Simulation summary

Crystal, Space group, Method, Result
Mg8Au2Ga3, #65, r²SCAN, ρλ product along the least favorable axis 20.1 ×10⁻¹⁶ Ω m²
VMn4Ga3, #123, r²SCAN, ρλ product along the least favorable axis 42.2 ×10⁻¹⁶ Ω m²; degree of spin polarization of the current 80 %
TaVWMo3, #11, r²SCAN, ρλ product along the least favorable axis 10.0 ×10⁻¹⁶ Ω m²
ZrInBi, #139, r2SCAN+rVV10, ρλ product along the least favorable axis 68.0 ×10⁻¹⁶ Ω m²
La5Ni2Zn, #140, r²SCAN, ρλ product along the least favorable axis 26.8 ×10⁻¹⁶ Ω m²; degree of spin polarization of the current -9 %
LaNi10Si2, #129, r²SCAN, ρλ product along the least favorable axis 44.4 ×10⁻¹⁶ Ω m²
Mg8Al, #139, r²SCAN, ρλ product along the least favorable axis 11.9 ×10⁻¹⁶ Ω m²
SrCaRhCu, Amm2, r²SCAN, ρλ product along the least favorable axis 62.3 ×10⁻¹⁶ Ω m²